DFT results

With r²SCAN, we obtain for Ba2HoTaO6 (barium holmium tantalate) [I4/m, no. 87] a mass density of 7.94 g cm⁻³ and a decomposition energy (negative if stable) of -89 meV/atom.
Calculations on a (111) slab of LaOS [Cmce, no. 64] with r²SCAN yield a surface energy of 0.81 J m-2.